Simulation summary

| Compound | System | Functional | Remark | Result |
|---|---|---|---|---|
| amorphous InGaZnO4 of low density (5.24 g/cm³) | O atom (bonded to 1 In, 1 Ga and 2 Zn; to 2 In and 2 Zn without the defect; 2.44 Å from the defect) at an O vacancy holding two H (charge +2; as one H on metal and a hydroxyl; the missing O was bonded to 2 Ga and 1 Zn; nearest metals Ga at 1.9 Å, Ga at 1.9 Å, Zn at 2.6 Å, In at 3.6 Å and Ga at 3.8 Å) | HSE06 on r²SCAN geometries | such values missed their lab check; a learned potential made the glass | quadrupole coupling C_Q of ¹⁷O 2.77 MHz |
| a-In2O3 | O atom (bonded to 3 In at 2.08 to 2.22 Å), defect-free, quenched sample 4 | r²SCAN with semicore states | such values missed their lab check; a learned potential made the glass | quadrupole coupling C_Q of ¹⁷O 4.19 MHz |
| amorphous InGaZnO_x (In/Ga/Zn molar ratio 2/1/2) | O atom (bonded to 2 In and 2 Zn; 3.17 Å from the defect) at an O vacancy holding one H (charge +1; as H on metal; the missing O was bonded to 1 In, 1 Ga and 1 Zn; nearest metals Ga at 1.6 Å, Zn at 2.0 Å, In at 2.4 Å, Zn at 3.5 Å and Zn at 3.7 Å) | r2SCAN meta-GGA | such values missed their lab check; a learned potential made the glass; the sign means little, as η is near 1 | quadrupole coupling C_Q of ¹⁷O -1.80 MHz; field-gradient asymmetry η 0.93 |
| amorphous In-Ga oxide (In:Ga = 3:1) | O atom (bonded to 4 In; 3.85 Å from the defect) at interstitial H (charge -1; as H on metal; nearest metals In at 1.8 Å, In at 2.0 Å, Ga at 2.8 Å, In at 3.0 Å and Ga at 3.7 Å) | r2SCAN meta-GGA | such values missed their lab check; a learned potential made the glass; usually not the lowest form at this charge | quadrupole coupling C_Q of ¹⁷O 2.50 MHz; field-gradient asymmetry η 0.60 |
| amorphous InGaZnO_x (In/Ga/Zn molar ratio 4/1/1) | O atom (bonded to 4 In at 2.10 to 2.27 Å), defect-free, quenched sample 2 | HSE06 on r²SCAN geometries | such values missed their lab check; a learned potential made the glass | quadrupole coupling C_Q of ¹⁷O 2.58 MHz |
| amorphous InGaZnO_x (In/Ga/Zn molar ratio 1/1/2) | O atom (bonded to 2 In and 1 Ga; 1.81 Å from the defect) at interstitial H (charge +1; as a hydroxyl; nearest metals Zn at 2.3 Å, Zn at 2.6 Å, Zn at 2.6 Å, In at 2.7 Å and In at 2.8 Å) | HSE06 on r²SCAN geometries | such values missed their lab check; a learned potential made the glass | quadrupole coupling C_Q of ¹⁷O 4.78 MHz |
| amorphous In-Ga-Zn oxide (In:Ga:Zn = 2:1:1) | O atom (bonded to 1 In, 1 Ga and 1 Zn; to 2 In, 1 Ga and 1 Zn without the defect; 3.12 Å from the defect) at interstitial H (charge -1; as a hydroxyl; nearest metals Ga at 2.4 Å, Ga at 2.7 Å, In at 2.7 Å, Ga at 2.8 Å and Ga at 3.1 Å) | LAK on r²SCAN geometries | such values missed their lab check; a learned potential made the glass; the structure isn't a minimum in HSE06; it may ionize in a larger cell; metals trap two of the electrons, and in HSE06 such forms are almost never as stable as charge +1; the sign means little, as η is near 1 | quadrupole coupling C_Q of ¹⁷O 3.76 MHz |
| amorphous InGaZnO_x (In/Ga/Zn molar ratio 1/2/1) | O atom (bonded to 1 In and 2 Ga at 1.81 to 2.19 Å), defect-free, quenched sample 3 | r2SCAN meta-GGA | such values missed their lab check; a learned potential made the glass | quadrupole coupling C_Q of ¹⁷O 5.58 MHz; field-gradient asymmetry η 0.39 |
| amorphous gallium zinc oxide with an atomic Ga:Zn ratio of 2:1 | O atom (bonded to 3 Ga; 3.66 Å from the defect) at an O vacancy holding two H (charge +2; as one H on metal and a hydroxyl; the missing O was bonded to 3 Ga; nearest metals Ga at 1.6 Å, Ga at 2.0 Å, Ga at 2.3 Å, Zn at 3.1 Å and Ga at 3.2 Å) | r2SCAN meta-GGA | such values missed their lab check; a learned potential made the glass | quadrupole coupling C_Q of ¹⁷O 5.50 MHz; field-gradient asymmetry η 0.38 |
| amorphous indium gallium oxide with an atomic In:Ga ratio of 1:1 | O atom (of a hydroxyl; neighbours Ga at 1.94 Å (which has 5 O), In at 2.18 Å (6 O), In at 2.54 Å (6 O); H at 1.022 Å; 1.02 Å from the defect) at interstitial H (charge +1; as a hydroxyl; nearest metals Ga at 2.4 Å, Ga at 2.5 Å, In at 2.5 Å, In at 2.6 Å and Ga at 3.1 Å) | r2SCAN meta-GGA | such values missed their lab check; a learned potential made the glass | quadrupole coupling C_Q of ¹⁷O -3.45 MHz; field-gradient asymmetry η 0.33 |
| amorphous InGaZnO_x (In/Ga/Zn molar ratio 2/2/1) | O atom (bonded to 2 Ga and 1 Zn at 1.83 to 2.02 Å), defect-free, quenched sample 1 | r²SCAN with semicore states | such values missed their lab check; a learned potential made the glass | quadrupole coupling C_Q of ¹⁷O 4.59 MHz |
| amorphous InGaZnO_x (In/Ga/Zn molar ratio 3/2/1) | O atom (bonded to 2 In, 1 Ga and 1 Zn at 1.88 to 2.27 Å), defect-free, quenched sample 2 | HSE06 on r²SCAN geometries | such values missed their lab check; a learned potential made the glass | quadrupole coupling C_Q of ¹⁷O 4.76 MHz |
| amorphous Ga-Zn oxide (Ga:Zn = 1:1) | O atom (bonded to 1 Ga and 3 Zn; 3.23 Å from the defect) at an O vacancy holding one H (charge +1; as H on metal; the missing O was bonded to 2 Ga and 1 Zn; nearest metals Zn at 1.9 Å, Ga at 2.1 Å, Ga at 2.2 Å, Ga at 3.2 Å and Zn at 3.2 Å) | HSE06 on r²SCAN geometries | such values missed their lab check; a learned potential made the glass | quadrupole coupling C_Q of ¹⁷O 3.35 MHz |
| amorphous InGaZnO_x (In/Ga/Zn molar ratio 4/2/3) | O atom (bonded to 1 In and 3 Zn; 2.94 Å from the defect) at interstitial H (charge -1; as a hydroxyl; nearest metals Zn at 2.3 Å, Zn at 2.5 Å, Zn at 2.7 Å, In at 2.7 Å and In at 2.8 Å) | HSE06 on r²SCAN geometries | such values missed their lab check; a learned potential made the glass; it may ionize in a larger cell; metals trap two of the electrons, and in HSE06 such forms are almost never as stable as charge +1 | quadrupole coupling C_Q of ¹⁷O -3.46 MHz |
| a-Ga2O3 | O atom (bonded to 3 Ga; 3.43 Å from the defect) at interstitial H (charge -1; as a hydroxyl; nearest metals Ga at 2.4 Å, Ga at 2.4 Å, Ga at 2.5 Å, Ga at 2.8 Å and Ga at 3.2 Å) | HSE06 on r²SCAN geometries | such values missed their lab check; a learned potential made the glass; metals trap two of the electrons, and in HSE06 such forms are almost never as stable as charge +1; includes a lasting rearrangement of the glass | quadrupole coupling C_Q of ¹⁷O 4.21 MHz |
| amorphous InGaZnO_x (In/Ga/Zn molar ratio 10/1/1) | O atom (bonded to 4 In at 2.10 to 2.26 Å) (the lower in coupling of 2 such), defect-free, quenched sample 3 | r²SCAN with semicore states | such values missed their lab check; a learned potential made the glass | quadrupole coupling C_Q of ¹⁷O -1.81 MHz |
| amorphous indium zinc oxide with an atomic In:Zn ratio of 1:1 | O atom (bonded to 2 In and 2 Zn; 2.61 Å from the defect) at an O vacancy (charge +2; the missing O was bonded to 1 In and 3 Zn; nearest metals Zn at 2.3 Å, Zn at 2.3 Å, Zn at 2.5 Å, In at 2.5 Å and Zn at 3.0 Å) | HSE06 on r²SCAN geometries | such values missed their lab check; a learned potential made the glass | quadrupole coupling C_Q of ¹⁷O 3.16 MHz |
| amorphous gallium zinc oxide with an atomic Ga:Zn ratio of 5:1 | O atom (bonded to 3 Ga at 1.86 to 1.87 Å), defect-free, quenched sample 1 | LAK on r²SCAN geometries | such values missed their lab check; a learned potential made the glass | quadrupole coupling C_Q of ¹⁷O 5.51 MHz |
| amorphous InGaZnO_x (In/Ga/Zn molar ratio 1/3/2) | O atom (bonded to 2 Ga and 1 Zn; 2.97 Å from the defect) at an O vacancy (charge 0; the missing O was bonded to 3 Ga; nearest metals Ga at 1.4 Å, Ga at 1.7 Å, Ga at 2.1 Å, Ga at 3.5 Å and Ga at 3.5 Å) | LAK on r²SCAN geometries | such values missed their lab check; a learned potential made the glass | quadrupole coupling C_Q of ¹⁷O 4.95 MHz |